{"formula": "zinc-blende SiC", "case": "Pb incorporated on the Si sublattice, neutral, 1e20 defects/cm³", "xc": "r2SCAN + T-matrix and Boltzmann transport", "remark": "this method missed its lab check", "average phonon-defect scattering rate at 2 THz due to the mass difference only [ns⁻¹]": 4.6, "average phonon-defect scattering rate at 3 THz due to the mass difference only [ns⁻¹]": 69, "average phonon-defect scattering rate at 4 THz due to the mass difference only [ns⁻¹]": 900, "average phonon-defect scattering rate at 6 THz due to the mass difference only [ns⁻¹]": 120, "average phonon-defect scattering rate at 8 THz due to the mass difference only [ns⁻¹]": 63, "average phonon-defect scattering rate at 12 THz due to the mass difference only [ns⁻¹]": 63}
{"formula": "InP", "case": "Au incorporated on the In sublattice, neutral, 2 unpaired electrons, 1e20 defects/cm³", "xc": "PBEsol (partly with r2SCAN force constants) + T-matrix and Boltzmann transport", "remark": "the same calculation in r2SCAN missed its lab check; leaves out scattering by the defect's spin or reorientation; from a small supercell, whose images affect the defect strongly; sensitive to a small gap between the defect's levels", "average phonon-defect scattering rate at 0.5 THz due to the mass difference only [ns⁻¹]": 0.034, "average phonon-defect scattering rate at 1 THz due to the mass difference only [ns⁻¹]": 1.2, "average phonon-defect scattering rate at 1.5 THz due to the mass difference only [ns⁻¹]": 33, "average phonon-defect scattering rate at 2 THz due to the mass difference only [ns⁻¹]": 15, "average phonon-defect scattering rate at 3 THz due to the mass difference only [ns⁻¹]": 2.1}
{"formula": "β-Ga2O3", "sg": "C2/m", "case": "As on O's site, threefold (two tetrahedral Ga neighbors) O site, charge -1, As relaxed off the site, no free-carrier scattering, 1e20 defects/cm³", "xc": "r2SCAN + T-matrix and Boltzmann transport", "remark": "this method missed its lab check on dopants that give free carriers", "average phonon-defect scattering rate at 1.5 THz due to the mass difference only [ns⁻¹]": 0.32, "average phonon-defect scattering rate at 2 THz due to the mass difference only [ns⁻¹]": 1.4, "average phonon-defect scattering rate at 3 THz due to the mass difference only [ns⁻¹]": 14, "average phonon-defect scattering rate at 4 THz due to the mass difference only [ns⁻¹]": 20, "average phonon-defect scattering rate at 6 THz due to the mass difference only [ns⁻¹]": 14}
{"formula": "alpha-Al2O3", "case": "C incorporated on the Al sublattice, charge +1, C relaxed off the site, no free-carrier scattering, 1e20 defects/cm³", "xc": "r2SCAN + T-matrix and Boltzmann transport", "remark": "this method missed its lab check on dopants that give free carriers", "average phonon-defect scattering rate at 2 THz due to the mass difference only [ns⁻¹]": 0.021, "average phonon-defect scattering rate at 3 THz due to the mass difference only [ns⁻¹]": 0.11, "average phonon-defect scattering rate at 4 THz due to the mass difference only [ns⁻¹]": 0.35, "average phonon-defect scattering rate at 6 THz due to the mass difference only [ns⁻¹]": 2.1, "average phonon-defect scattering rate at 8 THz due to the mass difference only [ns⁻¹]": 9.9, "average phonon-defect scattering rate at 12 THz due to the mass difference only [ns⁻¹]": 17}
{"formula": "rhombohedral ZnInGaO4", "sg": "No. 160", "case": "Au incorporated on the In sublattice, ordered model, charge +2, no free-carrier scattering, 1e20 defects/cm³", "xc": "PBEsol (partly with r2SCAN force constants) + T-matrix and Boltzmann transport", "remark": "the same calculation in r2SCAN missed its lab check on dopants that give free carriers; the change in the bonds probably reaches beyond the atoms calculated; the real, disordered material conducts heat much less well", "average phonon-defect scattering rate at 0.5 THz due to the mass difference only [ns⁻¹]": 0.0088, "average phonon-defect scattering rate at 1 THz due to the mass difference only [ns⁻¹]": 0.16, "average phonon-defect scattering rate at 1.5 THz due to the mass difference only [ns⁻¹]": 1.2, "average phonon-defect scattering rate at 2 THz due to the mass difference only [ns⁻¹]": 22, "average phonon-defect scattering rate at 3 THz due to the mass difference only [ns⁻¹]": 21, "average phonon-defect scattering rate at 4 THz due to the mass difference only [ns⁻¹]": 24}
{"formula": "AlN", "case": "Pb incorporated on the Al sublattice, charge +1, no free-carrier scattering, 1e20 defects/cm³", "xc": "PBEsol (partly with r2SCAN force constants) + T-matrix and Boltzmann transport", "remark": "the same calculation in r2SCAN missed its lab check on dopants that give free carriers; from a small supercell, whose images affect the defect strongly", "average phonon-defect scattering rate at 2 THz due to the mass difference only [ns⁻¹]": 14, "average phonon-defect scattering rate at 3 THz due to the mass difference only [ns⁻¹]": 370, "average phonon-defect scattering rate at 4 THz due to the mass difference only [ns⁻¹]": 330, "average phonon-defect scattering rate at 6 THz due to the mass difference only [ns⁻¹]": 68, "average phonon-defect scattering rate at 8 THz due to the mass difference only [ns⁻¹]": 65, "average phonon-defect scattering rate at 12 THz due to the mass difference only [ns⁻¹]": 74}